{"compound": "tetragonal ZrRu2Si2", "space_group": "I4/mmm, no. 139", "system": "(100) surface plane, 8.1 Å slab", "method": "vdW-DF-cx", "remark": "doubtful: it includes the strain energy of another functional's geometry", "γ_surf [J/m^2]": 2.76}
{"compound": "Ga2AlB2As5", "space_group": "Cm", "system": "(010) surface, 5.6 Å film", "method": "TM", "remark": "doubtful: it includes the strain energy of another functional's geometry", "γ_surf [J/m^2]": 0.87}
{"compound": "tetragonal ScVAu4", "space_group": "P4/mmm, no. 123", "system": "v_Sc[0], 24 atoms/cell", "method": "DFT (r2SCAN)", "average outward movement of the atoms coordinating the defect site [angstrom]": -0.063, "maximum host-atom displacement [angstrom]": 0.088}
{"compound": "cubic YScAgZn", "space_group": "F-43m, no. 216", "method": "DFT-PBEsol", "bulk modulus B [GPa]": 78}
{"compound": "rhombohedral Ti2Si2MoC5", "space_group": "R3m, no. 160", "system": "V_C[0] (next to 1 Mo and 3 Si), vs. pure elements, 40 atoms/cell", "method": "mBEEF", "remark": "doubtful: it includes the strain energy of another functional's geometry", "E_form [eV]": 1.55}
{"compound": "Heusler Ni2CuSb", "system": "Cu_Ni[0], vs. pure elements, 32 atoms/cell", "method": "DFT (LDA)", "remark": "doubtful: it includes the strain energy of another functional's geometry", "E_form [eV]": 0.54}
{"compound": "Sr3In4Al2", "space_group": "C2/m", "method": "DFT (r2SCAN)", "E_f [eV per atom]": -0.47}
{"compound": "tetragonal Sc2TiNbGe2", "space_group": "P-4m2, no. 115", "system": "(001) surface plane, 14.6 Å slab", "method": "DFT (LDA)", "DOS within ~0.2 eV of EF [states/eV per atom]": 0.700}
{"compound": "Ce2Pd2Cd", "space_group": "P4/mbm", "system": "(100) surface, 3.8 Å film", "method": "PBEsol+SOC", "electron work function [eV]": 2.79}
{"compound": "tetragonal ordered Ta0.875Nb0.125", "space_group": "I4/mmm, no. 139", "system": "Zr_Ta (site 1 of 3), 7.14% Zr doping", "method": "r2SCAN+rVV10+SOC", "DOS within ~0.4 eV of EF [states/eV per atom]": 1.335}
{"compound": "AgAuCuSn", "space_group": "P21/m", "system": "(010) surface, 9.0 Å film", "method": "DFT (r2SCAN)", "mean nearest-neighbour (NN) spacing [angstrom]": 2.690, "slab thickness between the outermost nuclei [angstrom]": 7.013, "smallest interatomic separation [angstrom]": 2.655}
{"compound": "B2 NiAl", "space_group": "Pm-3m", "system": "Ag substituting for Ni, 1 in 16", "method": "DFT (r2SCAN)", "ΔE_sub [eV]": 1.80}